Compound; Space group; Theory; Result
calcium iridium arsenide CaIr2As2; P3221, No. 154; DFT (r2SCAN); "m_h* (ab plane) 1.1 m₀; effective hole mass along the crystallographic c axis 0.66 m₀"
lithium manganese iridium oxide Li2MnIrO6; C2, No. 5; r2SCAN+U; "hole mass along the a-axis 2.2 m₀; effective hole mass parallel to b 3.6 m₀; hole effective mass perpendicular to the ab plane 46 m₀"